Within DFT-r2SCAN, an O atom (bonded to 3 In and 1 Zn; to 2 In and 1 Zn without the defect; 3.01 Å from the defect) at an O vacancy holding two H (charge 0; as two H on metals; the missing O was bonded to 1 In, 1 Ga and 1 Zn; nearest metals Zn at 2.6 Å, In at 2.6 Å, Ga at 2.7 Å, Zn at 2.9 Å and Zn at 3.2 Å) in a-InGaZnO4 at a low density of 5.53 g/cm³ (remark: such values missed their lab check; a learned potential made the glass) is found to have an electric quadrupole coupling constant C_Q of the O-17 nucleus of -3.29 MHz and a ηQ of 0.69.